compound & symmetry & method & cell volume per atom [Å^3/atom] \\
\hline
HfTa$_{2}$ReOsB$_{2}$ & Amm2 & r²SCAN & 13.4 \\
CrMoSe$_{2}$S$_{2}$ & P$\bar{6}$m2 & r2SCAN+rVV10 & 19.0 \\